At the DFT-HSE06 level, cubic Cu₄ZrCd in F4̄3m, no. 216 shows a mean atomic volume of 14.6 Å^3/atom. According to r2SCAN+rVV10, RhCd in P213 has an electronic density of states near the Fermi level (within about 0.2 eV) of 0.908 states/eV per atom. At the DFT-PBEsol level, monoclinic ordered KMgAs₀.₅P₀.₅ in P2₁/m, no. 11 (2 + 2 superlattice) shows a me* of 0.17 m₀. According to DFT-PBEsol, rhombohedral Al₆Si₅ in R3̄c, no. 167 has a harmonic average of the effective mass of holes over crystal directions of 0.343 m₀, a Voigt–Reuss–Hill shear modulus of 43.03 GPa, a Hill-averaged Young's modulus of 109.6 GPa, a C11 of 133.4 GPa, a C12 of 49.87 GPa and a C13 of 48.12 GPa. At the HISS level, rhombohedral IrTi₃Sc₂ in R3̄m, no. 166 (remark: without LO-TO splitting) shows an ω_max(Γ) of 294 cm⁻¹. At the MS0 level, rhombohedral IrCoSi₄ in R3̄m, no. 166 shows an electronic density of states near the Fermi level (within about 0.2 eV) of 0.318 states/eV per atom. According to r2SCAN+rVV10, trigonal WVSe₂Te₂ in P3m1, no. 156 has a magnetic moment per atom of 0.16 μB per atom. According to DFT-r2SCAN, MgAl2Se4 in Fd-3m has a low-frequency dielectric constant of 11.0.